Computed values

compound	case	functional	remark	reaction energy at infinite separation of the adsorbed species [eV]
CO<sub>2</sub>* → CO* + O* on Ru(0001)	-	r²SCAN+rVV10//rev-vdW-DF2	not checked against measurements	-1.45
*HCOOH → *CHOH + *O on Mo(110) predosed with chlorine to 5.3 atoms nm⁻²	A = 1.12 nm²	rev-vdW-DF2	not checked against measurements; the layer rearranges into a higher form than its reference, and a lower one may exist	-0.98